At the r²SCAN+U level, 6H-A Ba3NiO9Sb2 shows a relative change in cell parameter a (%) for a relative volume change of 1% of 0.35 and a per cent change in c-axis length for a unit-cell volume change of 1 per cent of 0.31.
According to DFT (r2SCAN), CGaV2 MAX phase has a relative change in cell parameter a (%) for a relative volume change of 1% of 0.35 and a per cent change in c-axis length for a unit-cell volume change of 1 per cent of 0.29.
According to DFT (r2SCAN), TiP-type HfAs in P63/mmc has a relative change in cell parameter a (%) for a relative volume change of 1% of 0.37 and a per cent change in c-axis length for a unit-cell volume change of 1 per cent of 0.25.
At the DFT (r2SCAN) level, BiO9Ta3 in P21/m shows a relative change in cell parameter a (%) for a relative volume change of 1% of 0.24, a percentage b-axis strain at 1% volumetric strain of 0.33 and a per cent change in c-axis length for a unit-cell volume change of 1 per cent of 0.43.
At the r²SCAN+rVV10 level, F5O2Sb3 in P2/c shows a relative change in cell parameter a (%) for a relative volume change of 1% of 0.23, a percentage b-axis strain at 1% volumetric strain of 0.43 and a per cent change in c-axis length for a unit-cell volume change of 1 per cent of 0.39.
At the DFT (r2SCAN) level, ZnC2O4 in P21/c shows a relative change in cell parameter a (%) for a relative volume change of 1% of 0.00, a percentage b-axis strain at 1% volumetric strain of 0.69 and a per cent change in c-axis length for a unit-cell volume change of 1 per cent of 0.28.
At the DFT (r2SCAN) level, orthorhombic dibarium silicate in Pnma shows a relative change in cell parameter a (%) for a relative volume change of 1% of 0.22, a percentage b-axis strain at 1% volumetric strain of 0.36 and a per cent change in c-axis length for a unit-cell volume change of 1 per cent of 0.42.
According to r²SCAN+rVV10, Mg3SSe2 in Cc has a relative change in cell parameter a (%) for a relative volume change of 1% of 0.33, a percentage b-axis strain at 1% volumetric strain of 0.34 and a per cent change in c-axis length for a unit-cell volume change of 1 per cent of 0.33.
According to DFT (r2SCAN), MnP-type RhSb has a relative change in cell parameter a (%) for a relative volume change of 1% of 0.23, a percentage b-axis strain at 1% volumetric strain of 0.29 and a per cent change in c-axis length for a unit-cell volume change of 1 per cent of 0.48.
At the DFT (r2SCAN) level, BIT in Aea2 shows a relative change in cell parameter a (%) for a relative volume change of 1% of 0.22, a percentage b-axis strain at 1% volumetric strain of 0.40 and a per cent change in c-axis length for a unit-cell volume change of 1 per cent of 0.38.
At the r²SCAN+rVV10 level, BiSb2Te3 in P-3m1 shows a relative change in cell parameter a (%) for a relative volume change of 1% of 0.15 and a per cent change in c-axis length for a unit-cell volume change of 1 per cent of 0.69.
At the r²SCAN+U level, schafarzikite-type NiO4Sb2 shows a relative change in cell parameter a (%) for a relative volume change of 1% of 0.39 and a per cent change in c-axis length for a unit-cell volume change of 1 per cent of 0.23.
According to DFT (r2SCAN), CoGa3 in P42/mnm has a relative change in cell parameter a (%) for a relative volume change of 1% of 0.27 and a per cent change in c-axis length for a unit-cell volume change of 1 per cent of 0.45.
According to DFT (r2SCAN), MnFe2Co3 in P4/mmm has a relative change in cell parameter a (%) for a relative volume change of 1% of 0.33 and a per cent change in c-axis length for a unit-cell volume change of 1 per cent of 0.35.
According to DFT (r2SCAN), strontium hexaaluminate (SrAl12O19) has a relative change in cell parameter a (%) for a relative volume change of 1% of 0.29 and a per cent change in c-axis length for a unit-cell volume change of 1 per cent of 0.43.
According to DFT (r2SCAN), LaP2Rh2 in P4/nmm has a relative change in cell parameter a (%) for a relative volume change of 1% of 0.35 and a per cent change in c-axis length for a unit-cell volume change of 1 per cent of 0.31.